We ran r²SCAN on orthorhombic Y5Ag2Si2 (space group Cmce, No. 64) and found that its interband imaginary permittivity ε″ at 3 eV is 9.3 and its interband imaginary permittivity ε″ at 5 eV is 6.0.

When CoNiZn2 (space group I4/mmm) is calculated with r²SCAN, the interband imaginary permittivity ε″ at 3 eV is 10 and the interband imaginary permittivity ε″ at 5 eV is 7.5.